PBEsol+DMFT gives WV3S8 [P-6m2] a largest persistent d-electron local moment in the paramagnet of 0.468 Bohr magnetons, a largest instantaneous d-electron local moment of 1.809 Bohr magnetons and a quasiparticle mass enhancement of 1.471.

SCAN+rVV10 predicts that aluminum antimonide (AlSb) [P42/mnm] (under uniaxial strain of -1.5% in the [110] direction, other dimensions fixed) has a strain energy of 1.700 meV/atom and a uniaxial tensile stress (negative in compression) of -1.160 GPa.

r²SCAN predicts that Zn3AgCu2 [P4/mmm] has a mean atomic volume of 13.5 Å^3/atom.

LAK gives ordered PbS0.5Se0.25Te0.25 [P4mm] a mean atomic volume of 32.5 Å^3/atom.